We ran PET-OMat-S (machine-learned potential) on Hf2MnIr [Fm-3m, No. 225] and found that its volume is 16.6 A^3/atom.
When Au3Ag [P-6m2, No. 187] is calculated with r2SCAN, the basal-plane resistivity scaling figure of merit (ρ_0λ) is 7.916 10⁻¹⁶ Ω m² and the ρλ along the c-axis is 12.19 10⁻¹⁶ Ω m².